DFT results

| crystal | system | method | remark | transition-state energy relative to the adsorbed state [eV] |
|---|---|---|---|---|
| amorphous Al2O3 with 7.2 OH per nm² | reaction O-H* + MoO2(acac)2 → O-MoO2(acac)* + Hacac (MoO2(acac)2 = bis(acetylacetonato)dioxomolybdenum) at a full inhibitor layer of (dimethylamino)trimethylsilane (bound by SiMe3(NMe2) + H* → SiC3H9* + C2H7N; 2.7 per nm²), less one molecule per cell,, 1.11 nm² cell | r2SCAN+rVV10 | not checked against measurements; crowded by its periodic images; one patch of a glass that a learned potential made; the slab has a lower form | 0.95 |
| amorphous Si3N4 surface with 4.3 NH2 nm⁻² and 4.3 NH nm⁻² | reaction [C4H10O3Si]H* + MoCl5 → [C4H10O3Si]MoCl4* + HCl at a full inhibitor layer of butyltrihydroxysilane (bound by Si(nBu)(OH)3 + NH2* → SiC4H11O3* + NH3; 3.4 per nm²), slab cell with a surface area of 1.16 nm² | optB88-vdW//r2SCAN+rVV10 | not checked against measurements; from a constrained structure, not a true saddle; its edge-sharing tetrahedra may be unusually reactive; its electronic state is in doubt; one patch of a glass that a learned potential made; the slab has a lower form | 0.98 |